Within DFT-PBEsol, AuCu2In3 [P-3m1] is found to have a theoretical density of 9.523 g/cm^3, an average nearest-neighbor distance of 2.607 Å, a lattice parameter a of 4.196 Å, a cell parameter along the c axis of 15.29 Å and an In-site bond length averaged over the 6 nearest neighbours of 2.739 Å.
Within DFT-PBEsol, orthorhombic O2Si [Ima2, No. 46] (-1.6% biaxial strain parallel to (001)) is found to have a theoretical density of 1.890 g/cm^3, an average nearest-neighbor distance of 1.613 Å, a shortest Si nearest-neighbour distance of 1.605 Å and a largest Si–ligand distance in the first coordination shell of 1.625 Å. In experiments on unstrained O2Si (tridymite, orthorhombic), the density is 2.27 g/cm³.
Within DFT-PBE, tetragonal BiMgSbY [P4/nmm, No. 129] is found to have a theoretical density of 6.785 g/cm^3, an average nearest-neighbor distance of 3.107 Å, a lattice parameter a of 4.479 Å, a cell parameter along the c axis of 10.83 Å and an Y-site bond length averaged over the 12 nearest neighbours of 3.455 Å.
Within DFT-PBE, Ta3Mn3Sn2 [P-6m2] is found to have a theoretical density of 11.66 g/cm^3, an average nearest-neighbor distance of 2.726 Å, a lattice parameter a of 5.794 Å, a cell parameter along the c axis of 4.631 Å and a Ta-site bond length averaged over the 12 nearest neighbours of 2.861 Å.
Pb3SeTe2 [C2/m] (C2/m order) was studied in DFT-PBEsol, where its theoretical density equals 8.340 g/cm^3, its average nearest-neighbor distance equals 3.112 Å, its lattice parameter a equals 7.752 Å, its unit cell dimension b equals 13.43 Å, its cell parameter along the c axis equals 7.756 Å and its interaxial angle β in the conventional cell equals 109.5 °.
Within DFT-PBE, orthorhombic GeO2 [C2221, No. 20] is found to have a theoretical density of 3.404 g/cm^3, an average nearest-neighbor distance of 1.755 Å, a lattice parameter a of 5.106 Å, a unit cell dimension b of 9.146 Å, a cell parameter along the c axis of 8.742 Å and a Ge-site bond length averaged over the 4 nearest neighbours of 1.762 Å. Measurements on GeO2 (phase not stated) find a density of 4.28 g/cm³.
monoclinic CoCu [C2/m, No. 12] (R-3m configuration) was studied in DFT-PBE, where its theoretical density equals 8.878 g/cm^3 and its average nearest-neighbor distance equals 2.498 Å.
trigonal C2Ge5Si [P3m1, No. 156] was studied in rev-vdW-DF2, where its theoretical density equals 5.202 g/cm^3, its average nearest-neighbor distance equals 2.175 Å, its lattice parameter a equals 3.234 Å, its cell parameter along the c axis equals 14.63 Å and its mean first-shell distance ⟨R⟩ for the Si site equals 2.410 Å.
Within DFT-PBEsol, TaOTe [Pmn21] is found to have a theoretical density of 10.18 g/cm^3, an average nearest-neighbor distance of 2.292 Å, a lattice parameter a of 3.546 Å, a unit cell dimension b of 5.339 Å, a cell parameter along the c axis of 5.592 Å and a Te-site bond length averaged over the 3 nearest neighbours of 2.857 Å.
Within DFT-PBE, Ni2SiO4 [Fd-3m] (spins alternating (001) planes) is found to have a theoretical density of 5.163 g/cm^3 and an average nearest-neighbor distance of 1.795 Å. In the lab, Ni2SiO4 (spinel, Fd-3m) shows a density of 5.35 g/cm³ (298 K, X-ray).
trigonal ReS3SeSn [P3m1, No. 156] was studied in PBE+D3(BJ), where its theoretical density equals 6.546 g/cm^3, its average nearest-neighbor distance equals 2.521 Å, its lattice parameter a equals 3.444 Å, its cell parameter along the c axis equals 11.85 Å and its Sn-site bond length averaged over the 6 nearest neighbours equals 2.633 Å.
Within rev-vdW-DF2, hexagonal S2V [P63mc, No. 186] is found to have a theoretical density of 3.768 g/cm^3, an average nearest-neighbor distance of 2.342 Å, a lattice parameter a of 3.160 Å, a cell parameter along the c axis of 11.73 Å and a V-site bond length averaged over the 6 nearest neighbours of 2.343 Å.